Simulation summary

Formula, Symmetry, Case, Method, Remark, Result
a Si dangling bond (backed by three N) with added S near the interface of SiO2 on Si3N4, -, 2.0 Å into the amorphous Si3N4 from interface 1, r2SCAN meta-GGA, "one site in one model; the site was built around H, so may be tight; a lower structure may be missing; not checked against measurements", "dissociation energy for release of a free S atom, defect charge q = 0 in both initial and final states 3.93 eV; dissociation energy for release of a free S atom, defect charge q = -1 in both initial and final states 5.27 eV; binding energy Eb referenced to an isolated S atom, positive for a bound state, for the Fermi level at the middle of the amorphous Si₃N₄ band gap 4.84 eV; Eb(S) at EF = EC of a-Si₃N₄ (vs. free S atom, Eb > 0 means bound) 5.27 eV"
amorphous Ga-Zn-O with Ga:Zn = 2:1, -, "O atom (neighbours Ga at 1.87 Å (which has 3 O), Ga at 1.87 Å (4 O), Ga at 1.93 Å (4 O); 3.18 Å from the defect) at an O vacancy (charge +1; the missing O was bonded to 2 Ga and 1 Zn; nearest metals Zn at 1.9 Å, Ga at 1.9 Å, Ga at 2.5 Å, Ga at 3.1 Å and Ga at 3.2 Å)", HSE06 on r²SCAN geometries, a learned potential made the glass; this form is never the stable one in HSE06, l = 0 component of the spin population in the atom's PAW augmentation sphere 0.008 electrons; spin-up minus spin-down p occupancy of the atom's PAW sphere 0.046 electrons
gaseous WO2(NEtMe)2, -, name: bis(ethylmethylamido)dioxotungsten, ωB97M-V//ωB97X-D3(BJ), -, N 2p contribution to the orbital from which the electron is removed in vertical ionisation 74 %; H 1s contribution to the orbital from which the electron is removed in vertical ionisation 12 %; C 2p contribution to the orbital from which the electron is removed in vertical ionisation 7 %; O 2p contribution to the orbital from which the electron is removed in vertical ionisation 5 %; root-mean-square radius of the orbital emptied on vertical ionisation 2.3 angstrom
gas-phase reaction IrCl(CO)2 → Ir(CO)2 + Cl, -, -, r²SCAN-D4//PBE0-D3(BJ), not checked against measurements; spin-orbit coupling is treated only roughly, bond dissociation energy at 298 K (as an enthalpy) 403.1 kJ mol⁻¹
the reaction SiF2* → SiF* + F* on Mo(111), -, -, r²SCAN+rVV10//rev-vdW-DF2, not checked against measurements, reaction energy at infinite separation of the adsorbed species -0.16 eV
α-cristobalite SiO2(101) with 4.9 single silanols per nm², -, "surface O atom (bonded to H and Si, and to Ga of the adsorbate; donating an H bond to O; 0.1 Å below the adsorbate-free surface's top heavy atom) beside intact adsorbed GaCl3, coverage 0.61 per nm²", r²SCAN ΔSCF on r²SCAN+rVV10 geometries, "its lab check passed, but had no case like this", "O 1s binding energy (referenced to the vacuum level of the adsorbate-free surface, calibrated to one measured line) 539.66 eV; ΔBE(O 1s) vs. the substrate peak 1.69 eV; O 1s BE shift from the substrate line (initial-state part only) 1.65 eV; relaxation contribution to the O 1s chemical shift with respect to the substrate peak 0.04 eV"
unsupported 5-cation-layer HfO₂ (1̄11) slab cleaved from the monoclinic P21/c phase, -, "in-plane lattice relaxed, with areas as cut, bare", r²SCAN+rVV10, not checked against measurements, "cation sublattice layer spacing L1–L2 (L1 at the surface, both faces averaged) 3.168 angstrom; cation sublattice layer spacing L2–L3 (L1 at the surface, both faces averaged) 3.159 angstrom"
gaseous FeOCl2⁻, -, "sextet, anion of: dichlorooxoiron", ωB97X-D3(BJ), -, Hirshfeld charge on Fe 0.35 e; Hirshfeld charge on O -0.51 e; q_Hirshfeld per Cl atom -0.42 e; unpaired spin population on iron from Hirshfeld analysis 3.94; unpaired spin population on oxygen from Hirshfeld analysis 0.78; Hirshfeld spin population per Cl atom 0.14
H₂O adsorbed on the Al/Co-terminated CoAl(110) surface, -, -, optB88-vdW//rev-vdW-DF2, the same calculation in rev-vdW-DF2 missed its lab check, adsorption energy (negative values indicate binding) -0.47 eV
ZrN, #225, "freestanding 0.4-nm-thick (111)-oriented thin film, 3 atomic layers, both faces Zr-terminated, 300 K, current along [10-1]", RPBE on rescaled r²SCAN geometries, not checked against measurements, conductance per unit width in the ballistic limit (Fermi energy shifted by -0.2 eV) 6.27 G₀/nm; conductance per unit width in the ballistic limit (Fermi energy shifted by -0.1 eV) 5.58 G₀/nm; conductance per unit width in the ballistic limit (Fermi energy shifted by +0.1 eV) 5.68 G₀/nm; conductance per unit width in the ballistic limit (Fermi energy shifted by +0.2 eV) 6.43 G₀/nm
*SiH₃SiH₂ decomposition to *SiH₃ + *SiH₂ over the Si-terminated (021) facet of ZrSi₂ (lattice constants c < a < b), -, -, RPBE//rev-vdW-DF2, not checked against measurements, reaction energy at infinite separation of the adsorbed species -0.70 eV
reaction Rh(acac)3* + H* → Rh(acac)2* + Hacac* on Si-terminated MnP-type RhSi(011) (axes b < a < c), -, "Hacac: acetylacetone (enol), acac: acetylacetonate", harmonic transition-state theory on r²SCAN+rVV10//rev-vdW-DF2, "the same calculation in rev-vdW-DF2 missed its lab check on barriers; the path may rise further; only an estimate, as no saddle converged", "log10 of the forward rate constant in site⁻¹ s⁻¹ at 200 °C and unit coverages 4.2; log10 of the forward rate constant in site⁻¹ s⁻¹ at 300 °C and unit coverages 6.0; log10 of the forward rate constant in site⁻¹ s⁻¹ at 400 °C and unit coverages 7.2; log10(k_rev/s⁻¹) at 300 °C, per site at unit coverages -20.1"
interstitial H near the amorphous-SiO₂-on-amorphous-InGaZnO₄ interface (model 2), -, "1.5 Å into the amorphous SiO2 from interface 1, bonded to 1 O at charge +1, bonded to 1 O at charge -1", HSE06 hybrid DFT, "one site in one model; one charge is only metastable; includes a wider rearrangement of the stack; the H stays a proton, with its electrons on the stack's own atoms; this method missed its lab check", "Et − Ev (0/-1), a-InGaZnO₄ 2.64 eV; trap depth below the conduction band of amorphous InGaZnO₄, 0/-1 transition -0.02 eV; Et − Ev (0/-1), a-SiO₂ 4.03 eV; trap depth below the conduction band of amorphous SiO₂, 0/-1 transition 3.44 eV"
beta-Si₃N₄, -, "Ti_{Si} center, charge 0", r2SCAN meta-GGA, -, "N Bader charge (mean of 4 atoms, 1.9 Å from defect centre) -2.06 e; Si Bader charge (mean of 3 atoms, 3.0 Å from defect centre) 3.09 e; Bader charge of one N atom 3.0 Å from the defect center -2.31 e; Si Bader charge (mean of 5 atoms, 3.1 Å from defect centre) 3.09 e; Bader charge of one N atom 3.2 Å from the defect center -2.31 e; Bader charge of one N atom 3.4 Å from the defect center -2.31 e"
gas-phase reaction WOCl4 → WOCl3 + Cl, -, -, a collision-limit estimate on ωB97M-V//PBE0-D3(BJ), not checked against measurements, "upper-bound log10 k(p→∞) at 200 °C, with k in s⁻¹ -11.5; upper-bound log10 k(p→∞) at 300 °C, with k in s⁻¹ -6.4; upper-bound log10 k(p→∞) at 400 °C, with k in s⁻¹ -2.8"
V_O with added S near the a-Al₂O₃/a-InGaZnO₄ interface, -, 2.4 Å into the amorphous InGaZnO4 from interface 1, HSE06 hybrid DFT, one site in one model; a nearby site is lower; a lower state of another sort isn't counted; a lower structure may be missing; includes a wider rearrangement of the stack; not checked against measurements, "dissociation energy for release of a free S atom, defect charge q = +2 in both initial and final states 2.99 eV; S binding energy with EF at the valence band edge of a-InGaZnO₄ (free-atom reference, positive = bound) 6.63 eV; binding energy Eb referenced to an isolated S atom, positive for a bound state, for the Fermi level at the middle of the amorphous InGaZnO₄ band gap 4.01 eV"